First-principles data

## HF-induced Si–Si bond scission in the silicon model cluster SiH2F–SiH3 in the aqueous phase, associative pathway, 3 additional explicit waters, etchant concentration 1 mol/L
DLPNO-CCSD(T)/CBS//B3LYP-D4 plus ωB97M-V/SMD solvation results
remark: this method missed its lab check
overall free-energy barrier ΔG‡ (25 °C, largest climb from the reactants or any earlier minimum): 94.7 kJ/mol
log10(k_Eyring/s⁻¹) per bond at 25 °C with 1 mol/L etchant: -3.8

## beta-Ga2O3, O-site N complexed with an O vacancy defect, lowest-energy structure taken separately for each charge
r2SCAN results
remark: not checked against measurements
V_rel (q = +1, EF = VBM): 6.8 Å³
trace of the relaxation volume tensor for q = +1, EF at the CBM: 14.1 Å³
slope of defect formation energy vs. (001) biaxial tensile strain, charge state +1, Fermi level at VBM: -60 meV/%
∂E_form/∂ε for [100] uniaxial loading with free lateral relaxation, tensile strain positive, charge +1, Fermi energy at the VBM: 1 meV/%